Calculated properties

formula & functional & volume [Å³/atom] \\
\hline
full-Heusler Pd$_{2}$LiGe & hybrid DFT (HSE06) & 13.6 \\